First-principles data

orthorhombic BGaO4Pb (Pnma, no. 62), neutral Ga-site vacancy, 28-atom host supercell by DFT-r2SCAN => mean outward displacement of first-shell atoms from the defect site 0.090 Å, largest host-atom relaxation distance 0.424 Å
KCuTe (P-6m2), neutral Cu vacancy, 24-atom cell by DFT-r2SCAN => mean outward displacement of first-shell atoms from the defect site -0.009 Å, largest host-atom relaxation distance 0.097 Å
monoclinic C3N5Ta3W5 (Pm, no. 6), neutral N-site vacancy (site 3 of 5), 32-atom host supercell by DFT-r2SCAN => mean outward displacement of first-shell atoms from the defect site -0.063 Å, largest host-atom relaxation distance 0.126 Å
hexagonal C2MnY (P63/mmc, no. 194), neutral C-site vacancy, 32-atom host supercell by DFT-r2SCAN => mean outward displacement of first-shell atoms from the defect site 0.067 Å, largest host-atom relaxation distance 0.097 Å